Simulation summary

With DFT (PBEsol), we obtain for a thin film exposing the (110) face of LiNi$_2$Si (thickness: approx. 10 Å) an a of 3.873 Å, a lattice parameter b of 5.477 Å, a ⟨d$_{NN}$⟩ of 2.333 Å and a thickness between the outermost atoms of 9.014 Å.
With mBEEF, we obtain for the (010) surface of Mg2Cd3Se2Te3 [Imm2] (8.9 Å film) a calculated E$_g$ of 2.01 eV.
Calculations on the (110) face of Fe$_4$PdNi$_5$ [Pmmm] (film thickness 6.1 Å) with DFT (PBEsol) yield a work function Φ of 5.05 eV.
With PET-OMat-S (machine-learned potential), we obtain for the (110) face of V$_2$Ir$_3$Zn [P4/mmm] (film thickness 7.9 Å) a surface energy γ of 2.50 J/m2.